schafarzikite-type MnSb₂O₄, temperature: 300 K
functional: r2SCAN+U
median mean free path of heat carriers: 16 nm
κ-weighted median phonon speed: 1.9 km s⁻¹
median τph (heat carriers): 9.8 ps

LaUO₂Cl₂ (P4mm, #99), temperature: 300 K
functional: r2SCAN+U
median mean free path of heat carriers: 8.9 nm
κ-weighted median phonon speed: 2.2 km s⁻¹
median τph (heat carriers): 4.8 ps